First-principles data

formula	space group	system	method	result
Cd₂Rb₂S₄Sr	C2/m	biaxial ε∥ = +1%, (001) plane	DFT-PBEsol	total energy per atom referenced to zero strain 1.125 meV atom⁻¹; direction-averaged in-plane stress σip (positive for tension) 0.637 GPa
Ba2Cu3AgO4	C2/m	-1% uniaxial strain along [010]	r²SCAN+rVV10	total energy per atom referenced to zero strain 0.482 meV atom⁻¹; tension-positive uniaxial stress -0.926 GPa
Al₂InN₃	I4̄m2	biaxial ε∥ = -0.5%, (001) plane	DFT-PBEsol	total energy per atom referenced to zero strain 0.437 meV atom⁻¹; direction-averaged in-plane stress σip (positive for tension) -1.067 GPa
ilmenite-type CdO₃Sn	-	uniaxial strain ∥ [112̄0]: +1.5%	r²SCAN+D3(BJ)	total energy per atom referenced to zero strain 1.642 meV atom⁻¹; tension-positive uniaxial stress 2.760 GPa
GaO	Imm2	-0.5% uniaxial strain along [010]	vdW-DF3-opt1	total energy per atom referenced to zero strain 0.219 meV atom⁻¹; tension-positive uniaxial stress -0.443 GPa
AlGa₅N₂P₄	P3m1	biaxial ε∥ = +1.6%, (112̄0) plane	DFT-PBEsol	total energy per atom referenced to zero strain 5.220 meV atom⁻¹; direction-averaged in-plane stress σip (positive for tension) 3.049 GPa
wurtzite InSb	-	+1.8% [11̄00]/[0001] shear strain	DFT-r2SCAN	total energy per atom referenced to zero strain 0.608 meV atom⁻¹; shear stress τ 0.311 GPa
chalcopyrite CdP₂Si	-	uniaxial strain ∥ [100]: +1%	DFT-r2SCAN	total energy per atom referenced to zero strain 0.548 meV atom⁻¹; tension-positive uniaxial stress 0.835 GPa
Au₂Cs₃P₂Rb	Pm	biaxial ε∥ = -1.5%, (001) plane	r²SCAN+SOC	total energy per atom referenced to zero strain 0.870 meV atom⁻¹; direction-averaged in-plane stress σip (positive for tension) -0.276 GPa
Al₂GaP₃	P3m1	biaxial ε∥ = -2.4%, (0001) plane	DFT-r2SCAN	total energy per atom referenced to zero strain 15.97 meV atom⁻¹; direction-averaged in-plane stress σip (positive for tension) -5.328 GPa
HfS₂	R3̄m	uniaxial strain ∥ [0001]: -1%	DFT (LDA)	total energy per atom referenced to zero strain 0.522 meV atom⁻¹; tension-positive uniaxial stress -0.402 GPa
Pb2CdSnTe4	P4mm	-1.6% biaxial strain in the (110) plane	PET-OMAD-S (machine-learned potential)	total energy per atom referenced to zero strain 6.383 meV atom⁻¹; direction-averaged in-plane stress σip (positive for tension) -2.144 GPa
BaCdOSe	P6₃mc	biaxial ε∥ = +0.75%, (0001) plane	SevenNet-0 (machine-learned potential)	total energy per atom referenced to zero strain 0.692 meV atom⁻¹; direction-averaged in-plane stress σip (positive for tension) 0.554 GPa
AlP	P42/mnm	-1.5% biaxial strain in the (100) plane	PET-OMat-S+D3(BJ) (machine-learned potential)	total energy per atom referenced to zero strain 1.296 meV atom⁻¹; direction-averaged in-plane stress σip (positive for tension) -0.714 GPa
Al₅As₂Ga₂Sb₅	R3m	+2.4% strain along [0001], no Poisson relaxation	PET-OMat-S (machine-learned potential)	total energy per atom referenced to zero strain 5.166 meV atom⁻¹; tension-positive uniaxial stress 2.405 GPa
Ba₄SSe₃	Cmmm	biaxial ε∥ = -1.2%, (100) plane	r²SCAN+SOC	total energy per atom referenced to zero strain 2.530 meV atom⁻¹; direction-averaged in-plane stress σip (positive for tension) -0.958 GPa
HfNb₅	C2/m	uniaxial strain ∥ [100]: -1%	PET-OMat-S (machine-learned potential)	total energy per atom referenced to zero strain 0.516 meV atom⁻¹; tension-positive uniaxial stress -0.893 GPa
CuI₂Rb₃	Immm	+1.5% (001) biaxial strain, out-of-plane dimension fixed	DFT-r2SCAN	total energy per atom referenced to zero strain 1.513 meV atom⁻¹; direction-averaged in-plane stress σip (positive for tension) 0.316 GPa
CdHg₄MgTe₆	P3m1	biaxial ε∥ = +1%, (0001) plane	DFT-PBEsol	total energy per atom referenced to zero strain 1.552 meV atom⁻¹; direction-averaged in-plane stress σip (positive for tension) 0.706 GPa
O₃SnSr	Imma	+2.25% [010]/[100] shear strain	r²SCAN+D3(BJ)	total energy per atom referenced to zero strain 1.144 meV atom⁻¹; shear stress τ 1.278 GPa
BrCl₂F₄IK₄	Amm2	-4.5% (001) biaxial strain, out-of-plane dimension fixed	PET-OMAD-S (machine-learned potential)	total energy per atom referenced to zero strain 16.70 meV atom⁻¹; direction-averaged in-plane stress σip (positive for tension) -2.916 GPa
MgAgCl3	R-3	+3% biaxial strain in the (0001) plane	PET-OMAD-S+D3(BJ) (machine-learned potential)	total energy per atom referenced to zero strain 2.673 meV atom⁻¹; direction-averaged in-plane stress σip (positive for tension) 1.626 GPa
stannite CdCu₂Se₄Sn	I4̄2m	biaxial ε∥ = -3.6%, (100) plane	DFT (LDA)	total energy per atom referenced to zero strain 13.07 meV atom⁻¹; direction-averaged in-plane stress σip (positive for tension) -2.526 GPa
CdTe₄Zn₃	R3m	uniaxial strain ∥ [112̄0]: +4.5%	DFT-r2SCAN	total energy per atom referenced to zero strain 10.03 meV atom⁻¹; tension-positive uniaxial stress 2.315 GPa
Ca₄SeTe₃	Cmmm	+3% strain along [010], no Poisson relaxation	SevenNet-l3i5 (machine-learned potential)	total energy per atom referenced to zero strain 5.797 meV atom⁻¹; tension-positive uniaxial stress 1.864 GPa
BaN₄Sn₂Sr	I4̄	+1% strain along [110], no Poisson relaxation	PET-MAD-S 1.6 (machine-learned potential)	total energy per atom referenced to zero strain 0.838 meV atom⁻¹; tension-positive uniaxial stress 1.484 GPa
pyrite-type PdSe₂	-	biaxial ε∥ = +2.25%, (001) plane	optB86b-vdW	total energy per atom referenced to zero strain 5.875 meV atom⁻¹; direction-averaged in-plane stress σip (positive for tension) 2.125 GPa
CsRb3TeHI	Imm2	+3% shear strain between [100] and [010]	DFT-r2SCAN	total energy per atom referenced to zero strain 0.723 meV atom⁻¹; shear stress τ 0.179 GPa
HgSnYb	P6₃mc	biaxial ε∥ = -1%, (0001) plane	r²SCAN+SOC	total energy per atom referenced to zero strain 1.822 meV atom⁻¹; direction-averaged in-plane stress σip (positive for tension) -1.340 GPa
CaO2	Immm	-0.75% biaxial strain in the (100) plane	DFT-PBEsol	total energy per atom referenced to zero strain 0.890 meV atom⁻¹; direction-averaged in-plane stress σip (positive for tension) -1.222 GPa
alpha-Ga₂O₃	R3̄c	biaxial ε∥ = -2.4%, (101̄0) plane	BLYP	total energy per atom referenced to zero strain 11.54 meV atom⁻¹; direction-averaged in-plane stress σip (positive for tension) -7.565 GPa
Li2TlPO4	I-42m	-1.5% uniaxial strain along [100]	LDA+SOC	total energy per atom referenced to zero strain 0.461 meV atom⁻¹; tension-positive uniaxial stress -0.838 GPa